{"compound": "KSr4Hf3Ti2ON9", "space_group": "P4/nmm", "method": "r2SCAN", "incompressibility [GPa]": 114}
{"compound": "K2InCr2VS8", "space_group": "C2/m", "method": "r2SCAN", "formation energy from the elements [eV per atom]": -1.05}
{"compound": "LiAg2GaF6", "space_group": "P21/c", "method": "r2SCAN", "self-trapped hole (STH) level above E_v [eV]": 3.50, "self-trapped hole (STH) binding energy [eV]": 1.76, "hole hopping activation energy E_a [eV]": 0.61}
{"compound": "Pb3Ru3O11", "space_group": "Pn-3", "method": "r2SCAN", "volume per atom [Å^3/atom]": 12.6}
{"compound": "SrAl2Te4", "space_group": "I422", "method": "HSE06", "calculated band-gap energy [eV]": 2.21}
{"compound": "Zr4Mn3Fe3Co2", "space_group": "Amm2", "system": "(001) surface", "method": "r2SCAN", "γ_surf [J m-2]": 2.21}
{"compound": "cadmium telluride (CdTe)", "space_group": "Pm-3n", "system": "(111) surface", "lab value": "CdTe (F-43m): ionisation energy 5.8 eV; CdTe (cubic, F-43m): electron affinity 4.28 eV", "method": "r2SCAN+rVV10", "semilocal IP [eV]": 5.27, "electron affinity (semilocal DFT) [eV]": 4.12}
{"compound": "Ag5Hg2", "space_group": "R-3m", "method": "optB86b-vdW", "formation energy from the elements [eV per atom]": 0.06}
{"compound": "CsAcO2", "space_group": "R-3m", "system": "(0001) surface", "method": "r2SCAN+rVV10", "ionisation energy [eV]": 2.06}
{"compound": "Ti8Ge15RuO48", "space_group": "P1", "method": "HSE06", "volume per atom [Å^3/atom]": 12.9}
{"compound": "Pd3Hg7", "space_group": "Im-3m", "method": "r2SCAN", "calculated band-gap energy [eV]": 0.00}
{"compound": "BaSc3S4", "space_group": "R-3m", "method": "r2SCAN", "calculated band-gap energy [eV]": 0.00}
{"compound": "W4PoO15", "space_group": "P-1", "method": "r2SCAN+U", "ρ [g cm⁻³]": 7.55}
{"compound": "Zr3Co4Si4", "space_group": "Immm", "method": "LDA", "incompressibility [GPa]": 205}
{"compound": "Tl2NbSe2", "space_group": "R3m", "method": "r2SCAN+rVV10", "exfoliation energy (E_exf) [meV/Å²]": 36.1, "exfoliation energy without dispersion correction [meV/Å²]": 18.4}
{"compound": "CdSiN2", "space_group": "Pna21", "method": "G0W0 with spin-orbit coupling", "calculated band-gap energy [eV]": 3.09}
{"compound": "LiTi5O4", "space_group": "P63/mmc", "method": "r2SCAN+rVV10", "incompressibility [GPa]": 179}
{"compound": "Li3ScO3", "space_group": "P1", "method": "r2SCAN+rVV10", "ρ [g cm⁻³]": 2.91, "E_coh [eV per atom]": 5.23}
{"compound": "TaRh4Zn2", "space_group": "Cmmm", "method": "r2SCAN", "magnetic moment per atom [Bohr magnetons per atom]": 0.00}
{"compound": "Ba2MgHgP2F2", "space_group": "P-4m2", "method": "r2SCAN+rVV10", "shear modulus [GPa]": 32, "elastic modulus (E) [GPa]": 81}
{"compound": "Ag4CrSn3Te8", "space_group": "R-3m", "system": "(12-32) surface", "method": "r2SCAN", "γ_surf [J m-2]": 0.34}
{"compound": "LiMgZnAlS4", "space_group": "I-4", "method": "r2SCAN", "calculated band-gap energy [eV]": 4.02}
{"compound": "Zn2BeTe3", "space_group": "Cmc21", "system": "(100) surface", "method": "the study of adsorption in HSE06 (starting from r2SCAN+rVV10's structures)", "E_ads of CO (HSE06) [eV]": -0.18}
{"compound": "CdZn3Ga4Sb4Te4", "space_group": "R3m", "method": "r2SCAN+rVV10", "shear modulus [GPa]": 27, "elastic modulus (E) [GPa]": 69}
{"compound": "BiScO4", "space_group": "I41/a", "method": "r2SCAN", "magnetic moment per atom [Bohr magnetons per atom]": 0.00}
{"compound": "Th3C4Sb", "space_group": "I-42m", "system": "(110) surface", "method": "r2SCAN+rVV10", "vacuum work function [eV]": 3.03}
{"compound": "TaNbS", "space_group": "P4/nmm", "method": "r2SCAN", "formation energy from the elements [eV per atom]": -0.69}
{"compound": "LiHgBO3", "space_group": "P-6", "method": "r2SCAN", "volume per atom [Å^3/atom]": 11.2}
{"compound": "ScHf2TaCo4Sb4", "space_group": "P-42m", "system": "Fe on Co's site", "method": "the study of a defect (r2SCAN, against HSE06's band edges)", "defect formation energy at mid-gap under the most favorable growth conditions [eV]": 0.71}
{"compound": "Li3NbSe4", "space_group": "Pna21", "system": "(100) surface", "method": "r2SCAN+rVV10", "γ_surf [J m-2]": 0.31}
{"compound": "SbTeSe", "space_group": "C2/m", "system": "(31-3) surface", "method": "r2SCAN+rVV10", "γ_surf [J m-2]": 0.29}
{"compound": "η-MgZn2", "space_group": "P63/mmc", "system": "(10-11) surface", "method": "r2SCAN", "γ_surf [J m-2]": 1.03}